DFT results

silyl-transfer reaction NbI5 + SiH4 → Nb(SiH3)I4 + HI in the gas phase by ωB97X-D3(BJ) → S(TS) − S(separated reactants) at 298 K and 1 bar on the singlet spin surface -152.9 J/(mol K), ΔZPVE from the separated reactants to the singlet TS 1.0 kJ mol⁻¹
adsorbed silver cluster of 3 atoms on clean GaAs(110), no reaction with the surface by rev-vdW-DF2 (remark: the same calculation in r2SCAN+rVV10 missed its lab check; the program warned about an electronic state) → energy of the heaped or upright form less the flat-lying form 1.06 eV